DFT results

Calculations on an O atom (bonded to 1 In and 3 Ga; to 1 In and 2 Ga without the defect; 2.83 Å from the defect) at an O vacancy holding one H (charge +1; as H on metal; the missing O was bonded to 1 In and 2 Ga; nearest metals Ga at 1.8 Å, Ga at 2.0 Å, In at 2.5 Å, In at 3.2 Å and Zn at 3.2 Å) in a-InGaZnO4 model prepared by cooling at 270 K/ps with r2SCAN meta-GGA (remark: not checked against measurements; a learned potential made the glass; includes a lasting rearrangement of the glass; without the cell's charged background, about 0.2 eV higher per unit of positive charge; with the core hole its sign may differ) yield an O 1s binding energy shift in the initial-state approximation, relative to the O mean in the pristine film of 0.31 eV and an initial-state ΔBE(O 1s) vs. the same atom without the defect of 0.11 eV.
With r2SCAN+rVV10, we obtain for a surface O atom (bonded to H and Si, and to W of the adsorbate; donating an H bond to O; 0.1 Å below the adsorbate-free surface's top heavy atom) beside the adsorbed product of the step O-WCl4* + H2O → O-WCl3(OH)* + HCl (earlier: WCl5 binds at O-H and loses Cl as HCl) on α-cristobalite SiO2(101) with 4.9 single silanols per nm² (coverage 0.61 per nm²) (remark: the product may have lower forms) a r(O-H) of 0.98 Å, a r(O-Si) of 1.68 Å, a r(O_surf–W_ads) of 2.30 Å and a hydrogen-bond distance from the donated H to the O acceptor of 1.99 Å.
With harmonic transition-state theory on rev-vdW-DF2, we obtain for the reaction Ru(dmpd)2* + O* → Ru(CH3C(CH)CHC(CH2)CH3)(dmpd)* + OH* on Ru(0001) (dmpd: 2,4-dimethylpentadienyl) (remark: this method missed its lab check on barriers; a lower path, on which other bonds change too, may exist) a log10 of the site-normalized forward rate constant in s⁻¹ at unit coverages, 200 °C of 2.7, a log10 of the site-normalized forward rate constant in s⁻¹ at unit coverages, 300 °C of 4.6, a log10 of the site-normalized forward rate constant in s⁻¹ at unit coverages, 400 °C of 5.9 and a log10 of the reverse rate constant in s⁻¹ at 300 °C, per site at unit coverages of -19.7.
Calculations on (cyclopentadienyl)tris(dimethylamido)hafnium adsorbed on a full inhibitor layer of butyltrihydroxysilane (bound by Si(nBu)(OH)3 + OH* → SiC4H11O3* + H2O; 4.2 per nm²) on amorphous HfO2 with 6.7 OH per nm² (1.19 nm² cell, gas at 10 Pa) with transition-state theory on r2SCAN+rVV10 (remark: not checked against measurements; one patch of a glass that a learned potential made; the reference layer relaxed to a lower form; with estimated vibrations) yield a log10 of the equilibrium fractional coverage of the molecular (non-dissociated) precursor state at 250 °C, ignoring its reactions of -8.5.